Simulation summary

When monoclinic CrV$_{2}$O$_{6}$ (C2/m) is calculated with r2SCAN+U, the DOS at the Fermi level is 0.22 per eV per atom.